formula, space group, case, theory, remark, result
hexagonal aluminum monoxycarbide (Al₂CO), #187, "(11-20) facet, film thickness 6.9 Å", PBE, -, avg. NN distance r_NN 1.935 Å; film thickness (nucleus to nucleus) 5.575 Å; shortest interatomic distance 1.890 Å
hexagonal close-packed aluminum, -, "(10-10) facet, film thickness 19.7 Å", PBEsol, -, avg. NN distance r_NN 2.815 Å; film thickness (nucleus to nucleus) 17.78 Å; shortest interatomic distance 2.792 Å
AlB2-type molybdenum diboride, -, "(10-11) facet, film thickness 8.2 Å", r2SCAN, -, avg. NN distance r_NN 1.892 Å; film thickness (nucleus to nucleus) 6.782 Å; shortest interatomic distance 1.641 Å
orthorhombic cobalt monoboride (CoB), #62, "(1 0 0) facet, film thickness 5.1 Å", PBEsol, -, avg. NN distance r_NN 1.898 Å; film thickness (nucleus to nucleus) 3.990 Å; shortest interatomic distance 1.809 Å
platinum dialuminide (PtAl₂), -, "(110)-oriented film, thickness ≈ 8 Å, Ga substituted for the outermost Al", PBEsol, -, avg. NN distance r_NN 2.503 Å; thickness excluding van der Waals radii 6.113 Å; nearest-neighbour distance from a substitution site to the rest of the slab 2.507 Å
hexagonal Na₃I₂Br, #187, "(11-20) facet, film thickness 8.6 Å", PBEsol, -, avg. NN distance r_NN 2.966 Å; film thickness (nucleus to nucleus) 6.912 Å; shortest interatomic distance 2.822 Å
monoclinic Sc₅InN₆, #12, "(1 0 0) facet, film thickness 9.5 Å", PBEsol, -, avg. NN distance r_NN 2.123 Å; film thickness (nucleus to nucleus) 8.028 Å; shortest interatomic distance 2.095 Å
pyrite-type platinum diphosphide, -, "(0 0 1) facet, film thickness 8.6 Å", PBEsol, -, avg. NN distance r_NN 2.240 Å; film thickness (nucleus to nucleus) 6.768 Å; shortest interatomic distance 2.187 Å
rock-salt CaO, Fm-3m, "(001) surface, 14.3 Å film", PBEsol, -, avg. NN distance r_NN 2.355 Å; film thickness (nucleus to nucleus) 11.88 Å; shortest interatomic distance 2.335 Å
rhombohedral scandium aluminate (ScAlO₃), #160, "(11-20) facet, film thickness 9.6 Å", PBEsol, -, avg. NN distance r_NN 1.874 Å; film thickness (nucleus to nucleus) 9.271 Å; shortest interatomic distance 1.748 Å
LaNi2Si2, -, "(100) film, about 8 Å thick (on the ordered crystal's own axes), with Ca for the outermost La", PBEsol, -, avg. NN distance r_NN 2.384 Å; thickness excluding van der Waals radii 6.196 Å; nearest-neighbour distance from a substitution site to the rest of the slab 3.025 Å
rhombohedral magnesium tin nitride (MgSnN₂), #160, "(11-20) facet, film thickness 6.7 Å", LDA, -, avg. NN distance r_NN 1.989 Å; film thickness (nucleus to nucleus) 5.210 Å; shortest interatomic distance 1.923 Å
YScInN3, -, "(110) film, about 10 Å thick, with La for the outermost Y", PBE, -, avg. NN distance r_NN 2.242 Å; thickness excluding van der Waals radii 7.855 Å; nearest-neighbour distance from a substitution site to the rest of the slab 2.406 Å
monoclinic ordered Ge₀.₅Si₀.₅O₂, #14, "(0 0 1) facet, film thickness 9.4 Å", PBE, -, avg. NN distance r_NN 1.735 Å; film thickness (nucleus to nucleus) 8.870 Å; shortest interatomic distance 1.638 Å
orthorhombic Mn₂FeSn, #40, "(1 0 0) facet, film thickness 6.3 Å", PBEsol, doubtful, avg. NN distance r_NN 2.525 Å; shortest interatomic distance 2.412 Å
rhombohedral CoPd, #166, "(11-20) facet, film thickness 5.4 Å", PBE, -, avg. NN distance r_NN 2.467 Å; film thickness (nucleus to nucleus) 4.134 Å; shortest interatomic distance 2.371 Å
niobium nitride (NbN), -, "(11-20)-oriented film, thickness ≈ 9 Å, Hf substituted for the outermost Nb", PBEsol, -, avg. NN distance r_NN 2.152 Å; thickness excluding van der Waals radii 7.304 Å; nearest-neighbour distance from a substitution site to the rest of the slab 2.064 Å
hexagonal cobalt(II) selenide (CoSe), #194, "(10-10) facet, film thickness 12.3 Å", PBEsol, -, avg. NN distance r_NN 2.362 Å; film thickness (nucleus to nucleus) 11.09 Å; shortest interatomic distance 2.311 Å
trigonal ordered CuIn₀.₅Ga₀.₅O₂, #164, "(10-10) facet, film thickness 8.2 Å", PBEsol, -, avg. NN distance r_NN 1.886 Å; film thickness (nucleus to nucleus) 7.629 Å; shortest interatomic distance 1.820 Å
hexagonal Sr₃CrN₃, #176, "(0001) facet, film thickness 5.3 Å", PBE, doubtful, avg. NN distance r_NN 2.093 Å; film thickness (nucleus to nucleus) 2.594 Å; shortest interatomic distance 1.730 Å
β-gallium(II) sulfide, #194, "free-standing 2D crystal, 4 layers thick", PBE+D3(BJ), -, avg. NN distance r_NN 2.341 Å; thickness excluding van der Waals radii 27.70 Å; average layer spacing d_avg 7.687 Å
monoclinic ordered Cd₀.₆Zn₀.₄S, #8, "(0 1 0) facet, film thickness 7.9 Å", PBEsol, -, avg. NN distance r_NN 2.357 Å; film thickness (nucleus to nucleus) 6.555 Å; shortest interatomic distance 2.251 Å
trigonal titanium disulfide (TiS₂), #164, "free-standing 2D crystal, 1-layer-thick film", PBE+D3(BJ), -, avg. NN distance r_NN 2.417 Å; thickness excluding van der Waals radii 2.870 Å; a 3.369 Å
orthorhombic cadmium antimonide (CdSb), #61, "(0 1 0) facet, film thickness 4.1 Å", r2SCAN, -, avg. NN distance r_NN 2.782 Å; film thickness (nucleus to nucleus) 2.229 Å; shortest interatomic distance 2.782 Å